* Zr2Nb2C3 (R-3m), (11-20) surface, 6.4 Å film: DFT-PBEsol specific surface energy 2.98 J/m2
* Hf5Co2Pt (Fmmm), Pd_Pt center, 1 in 4: DFT-PBEsol energy of substitution 1.05 eV
* Co8Cu (I4/mmm), (001) surface plane, 3.5 Å film: DFT-HSE06 computed band-gap energy 0.00 eV
* Mg2Pb4S5Se (Pmm2), Pb_Mg^0 center (next to 4 S and 2 Se), 24-atom cell, from the pure elements: DFT-r2SCAN defect formation energy 1.86 eV